{"formula": "MnSi2Bi", "sg": "P-1", "xc": "r2SCAN+rVV10", "maximum local moment m_max [μB]": 1.32, "Js [T]": 0.00, "absolute DOS spin polarization at EF [%]": 0.00}
{"formula": "NbFeNiAs", "sg": "Cmcm, orthorhombic", "xc": "r2SCAN+rVV10", "remark": "the magnetic order is undecided", "maximum local moment m_max [μB]": 2.85, "Js [T]": 0.00, "absolute DOS spin polarization at EF [%]": 0.00, "energy by which FM order is favored over the best competing order [meV per magnetic atom]": -2}
{"formula": "Ni2O", "sg": "Pn-3m", "xc": "r2SCAN+U", "maximum local moment m_max [μB]": 0.35, "Js [T]": 0.00, "energy by which FM order is favored over the best competing order [meV per magnetic atom]": -19}
{"formula": "BiWO4", "sg": "P-1, triclinic", "xc": "r2SCAN+U", "maximum local moment m_max [μB]": 0.38, "Js [T]": 0.00, "energy by which FM order is favored over the best competing order [meV per magnetic atom]": -13.5}
{"formula": "MnAlZrO5", "sg": "P21/c, monoclinic", "xc": "r2SCAN+U", "maximum local moment m_max [μB]": 3.40, "energy by which FM order is favored over the best competing order [meV per magnetic atom]": -8}
{"formula": "VMoCoAgZnSi", "sg": "P1, triclinic", "xc": "DFT (r2SCAN)", "remark": "the magnetic order is undecided", "maximum local moment m_max [μB]": 0.46, "Js [T]": 0.01}
{"formula": "CuNbCO5", "sg": "Pbca, orthorhombic", "xc": "r2SCAN+rVV10", "maximum local moment m_max [μB]": 0.66, "Js [T]": 0.00, "energy by which FM order is favored over the best competing order [meV per magnetic atom]": -41}
{"formula": "Sc4MoN4", "sg": "P4/nmm, tetragonal", "xc": "DFT (r2SCAN)", "remark": "the magnetic order is undecided", "maximum local moment m_max [μB]": 0.22, "Js [T]": 0.03, "absolute DOS spin polarization at EF [%]": 10, "energy by which FM order is favored over the best competing order [meV per magnetic atom]": 0.0}
{"formula": "HoCu2O4", "sg": "C2/c", "xc": "DFT (r2SCAN)", "remark": "4f moments left out", "maximum local moment m_max [μB]": 0.57, "Js [T]": 0.00, "energy by which FM order is favored over the best competing order [meV per magnetic atom]": -4}
{"formula": "La2MgMoO6", "sg": "P21/c", "xc": "DFT (r2SCAN)", "maximum local moment m_max [μB]": 1.00, "Js [T]": 0.00, "energy by which FM order is favored over the best competing order [meV per magnetic atom]": -1}
{"formula": "Sr2LaCoO5", "sg": "Ccce, orthorhombic", "xc": "r2SCAN+U", "maximum local moment m_max [μB]": 2.78, "Js [T]": 0.00, "energy by which FM order is favored over the best competing order [meV per magnetic atom]": -5}
{"formula": "BaFe2GeSe6", "sg": "P1, triclinic", "xc": "DFT (r2SCAN)", "maximum local moment m_max [μB]": 3.45, "Js [T]": 0.00, "energy by which FM order is favored over the best competing order [meV per magnetic atom]": -324}